[r2SCAN-L] Ti₃Ta₂C₄ (C2/m), tantalum-site molybdenum, 1-in-6 replacement: D(E) averaged from about 0.4 eV below to about 0.4 eV above E_F = 0.348 states/eV per atom
[MVS] La₃Ag₅Zn₆ (C2/m): D(E) averaged from about 0.4 eV below to about 0.4 eV above E_F = 0.593 states/eV per atom